Compound  Space group  Case  Theory  Remark  Result
Cu  Fm-3m  free-standing 5.01 nm thick (100) film, 28 atomic layers  PBEsol on rescaled r2SCAN geometries  not checked against measurements  per-atom excess energy E_exc vs. bulk (0 K) 0.050 eV atom⁻¹; (E − E_bulk)/A at 0 K (A the nominal surface area) 1.77 J m⁻²
Hf(CH3)2Cp adsorbed on Si-terminated HfSi(210) (axes b < c < a)  -  -  r2SCAN+rVV10//rev-vdW-DF2  the same calculation in rev-vdW-DF2 missed its lab check  ΔEf (vs. Hf(s), CH4(g), H2(g)) 4.50 eV
amorphous InGaZnO4 of low density (5.24 g/cm³)  -  O atom (bonded to 1 In, 1 Ga and 1 Zn; 3.55 Å from the defect) at an O vacancy (charge 0; the missing O was bonded to 1 In, 1 Ga and 1 Zn; nearest metals Ga at 1.5 Å, Zn at 1.7 Å, In at 2.3 Å, Zn at 3.0 Å and Zn at 3.2 Å)  r²SCAN  such values missed their lab check; a learned potential made the glass; the structure isn't a minimum in HSE06  C_Q (e²qQ/h) of ¹⁷O -3.86 MHz; electric field gradient asymmetry parameter 0.74
tetragonal Hf0.5Zr0.5O2:Si (P42/nmc, Si at 6.25% of cations)  -  polar-phase (111) in-plane lattice, ε∥ = +2%, this phase in its lowest-energy epitaxial orientation, single quasirandom Hf15Zr15Si2O64 supercell  LDA  not checked against measurements; the tetragonal cell is distorted, and is tetragonal only on average  tr(ε∞)/3 5.19
zinc-blende AlAs  F-43m  Bi on Al's site, in the growth that favours it most, with chemical potentials relative to the elements of -0.05 eV for Bi and -1.25 eV for Al  r2SCAN with HSE06 band edges  not checked against measurements  E_form at the VBM (q = +2) 0.02 eV; E_form at the VBM (q = +1) 0.49 eV; E_form at the VBM (q = 0) 1.56 eV; E_form at the VBM (q = -1) 3.97 eV; E_form at the VBM (q = -2) 6.59 eV; defect formation enthalpy with the Fermi energy at midgap 1.53 eV
Si nitride Si-N scission by HF (Si(NHSiH3)F2-NHSiH3 cluster, aqueous phase)  -  3 added explicit waters, c(etchant) = 1 mol/L, along the associative path  ωB97M-V/SMD//B3LYP-D4  this method missed its lab check  electronic energy of the pre-reaction complex with respect to the separated reactants -20.4 kJ/mol; electronic energy of the first saddle point (Si–F bond making with 2 H transfers) relative to the separated-reactant asymptote -16.4 kJ/mol; ΔEel (separated reactants → INT1 adduct) -51.8 kJ/mol; electronic energy change from the isolated reactants to transition state 2 (hydrogen transfer) -47.1 kJ/mol; electronic energy ΔE of intermediate 2 (adduct) referenced to the free reactants -79.6 kJ/mol; E_elec(PC) rel. to isolated reactants -114.1 kJ/mol
fully OH-functionalized Si(111), one OH per top-layer atom  -  adsorbed product of the step O-H* + SiMe3(NMe2) → O-SiMe3* + HNMe2, adsorbate coverage of 0.87 per nm²  r2SCAN on r2SCAN+rVV10 geometries  an idealized termination; the product may have lower forms  ΔE_vac relative to the adsorbate-free surface -0.07 eV
RuO(OH) adsorbate on RuAl(100), Al-terminated  -  -  r2SCAN+rVV10//rev-vdW-DF2  the same calculation in rev-vdW-DF2 missed its lab check  ΔEf (vs. Ru(s), H2O(g), H2(g)) -0.60 eV